{"formula": "clean (110) surface of molybdenum", "case": "surface Mo atom (bonded to 10 Mo, and to Br of the adsorbate; level with the adsorbate-free surface's top heavy atom; one of 4 alike) beside intact adsorbed HfBr4, coverage 0.89 per nm²", "xc": "r²SCAN ΔSCF on r²SCAN+rVV10 geometries", "remark": "its lab check passed, but had no case like this; partly dissociated, with a bond stretched by over 18%", "EB(Mo 3d5/2) (EF = 0, calibrated to one experimental line) [eV]": 227.68, "XPS chemical shift of Mo 3d5/2 from the substrate component [eV]": -0.22, "ΔBE_initial(Mo 3d5/2) vs. substrate peak [eV]": -0.06, "Mo 3d5/2 final-state shift vs. the substrate line [eV]": -0.16}